[BLYP] Zr2InZn in P4/mmm: ΔEf = -0.23 eV atom⁻¹
[WC] CsRbSn2O3 in R-3m, -1.6% equibiaxial strain in (10-10): calculated band gap = 1.01 eV
[SCAN0] Cd5HgSe4Te2 in P3m1: calculated band gap = 1.30 eV
[DFT-PBEsol] Ga2Al2N3P in P3m1, 5 GPa (remark: without LO-TO splitting): ω_max(Γ) = 716 1/cm
[DFT-PBEsol] Li3MoO3F3 in R3, -2% equibiaxial strain in (0001): volume per atom = 9.9 Å^3/atom
[DFT-r2SCAN] Cu2HgIn2SeS4 in Cm: calculated band gap = 0.00 eV
[TASK] HfZr2S2Se4 in P3m1: CBM effective mass = 0.60 m₀
[BEEF-vdW] ZrWCoSi2 in I-4m2 (remark: without LO-TO splitting): ω_max(Γ) = 507 1/cm
[PET-OMAD-S+D3(BJ) (machine-learned potential)] Na3AsSe4 in I-43m: polycrystalline longitudinal sound velocity = 3.189 km s⁻¹, isotropic aggregate VS = 1.721 km s⁻¹, θD^el = 203.3 K
[DFT-r2SCAN] PbCd2S3 in Imm2, +4.5% [001] uniaxial strain: volume per atom = 28.5 Å^3/atom
[DFT-r2SCAN] GaAl2B2As5 in R3m (remark: without LO-TO splitting): ω_max(Γ) = 663 1/cm
[PET-MAD-S 1.6 (machine-learned potential)] W3VC4 in Cmm2: ΔEf = -0.29 eV atom⁻¹
[MACE-MPA-0 (machine-learned potential)] Zn2In2O5 in R3m: Hill-averaged shear modulus GH = 44.62 GPa, Hill Young's modulus EH = 120.5 GPa, elastic tensor component C11 = 208.3 GPa, elastic tensor component C12 = 138.3 GPa, elastic tensor component C13 = 82.39 GPa, elastic tensor component C33 = 197.7 GPa
[DFT (LDA)] α-quartz GeO2 in P3121, +1.5% biaxial strain in the (0001) plane: calculated band gap = 3.07 eV [observed: unstrained GeO2 (hexagonal, quartz type, P3121): band gap 6.6 eV]
[AM05] chalcopyrite-type CuPN2, +2.4% [001] uniaxial strain: volume per atom = 9.6 Å^3/atom
[PET-OMAD-S (machine-learned potential)] Sc6AlN7 in Immm, +0.8% equibiaxial strain in (001): lowest q = 0 optical phonon frequency ν_opt (minus sign if imaginary) = -62.93 1/cm